Ar diffusion along the coincidence interface of Ru(0001) with Ti-terminated TiN(111), periodic interface cell with 16:13 surface cells, 13.9° between the lattices, TiN strain 0.3% × 0.3% | PBEsol (remark: the same calculation in r2SCAN missed its lab check; an idealized interface) | energy difference between substitutional Ar and the most stable state of Ar there 0.00 eV | relative stability of the Ar_Ru–V_Ru pair (energy above the most stable Ar state there) 0.03 eV
GaN, defect pair of Li replacing Ga and Mg replacing Ga, μ_tot(q = +1) = 2 μB, μ_tot(q = 0) = 1 μB | HSE06 + one-dimensional multiphonon theory (remark: the same atoms are lower as another defect; other routes probably dominate; such values missed their lab check badly, and real capture can be far faster) | direct MPE electron capture cross section at 300 K (initial charge +1) 1.5e-22 cm² | direct MPE electron capture cross section at 150 K (initial charge +1) 1.8e-23 cm² | direct MPE electron capture cross section at 450 K (initial charge +1) 1.4e-21 cm² | electron capture coefficient Cn at 300 K by direct multiphonon capture, initial charge state +1 3.9e-15 cm³/s | local Arrhenius activation energy of the electron-capture cross-section σn at about 300 K, trap charge +1 before capture 0.13 eV
c-In₂O₃, Co replacing In, indium site having 6 oxygen neighbours, mean distance 2.18 Å, excess of spin-up over spin-down worth 1 μB at charge +1 and 2 μB at charge 0, charge 0 relaxed to a metastable form | HISS (remark: a lower electronic state was found; the host also self-traps holes; such barriers missed their lab check, and real ones can be far lower) | classical barrier for hole capture at charge state 0 (configuration-coordinate diagram) 0.02 eV | nonradiative hole capture barrier in the Marcus approximation, charge state 0 before capture 0.01 eV
VSi₂ [P6₂22], oxygen atoms inserted at random interstitial positions, defect-to-lattice-site ratio 12.2:100, initial spin moments aligned parallel | LDA on PBEsol geometries (remark: the interstitials may not be on their most stable site) | average magnitude of the atomic magnetic moments 0.00 μB | max. abs. site magnetic moment 0.11 μB